At the r2SCAN+rVV10 level, defect chalcopyrite CdAl2Te4 (I-4) (at 300 K) shows a lattice thermal conductivity within one 100 nm grain (a) of 1.9 W/(m K), a lattice thermal conductivity within one 100 nm grain (b) of 1.9 W/(m K) and a lattice thermal conductivity within one 100 nm grain (c) of 2.0 W/(m K). At the r2SCAN+rVV10 level, Ca2BrClF2 (P4mm) (300 K) shows a lattice thermal conductivity within one 100 nm grain (a) of 3.7 W/(m K), a lattice thermal conductivity within one 100 nm grain (b) of 3.7 W/(m K) and a lattice thermal conductivity within one 100 nm grain (c) of 1.3 W/(m K). According to r2SCAN, BaAu2O4 (I41/a) (at 300 K) has a lattice thermal conductivity within one 100 nm grain (a) of 6.1 W/(m K), a lattice thermal conductivity within one 100 nm grain (b) of 6.1 W/(m K) and a lattice thermal conductivity within one 100 nm grain (c) of 6.8 W/(m K). According to r2SCAN, Ho2O2CN2 (P-3m1) (600 K) has a lattice thermal conductivity within one 100 nm grain (a) of 4.0 W/(m K), a lattice thermal conductivity within one 100 nm grain (b) of 4.0 W/(m K) and a lattice thermal conductivity within one 100 nm grain (c) of 2.6 W/(m K).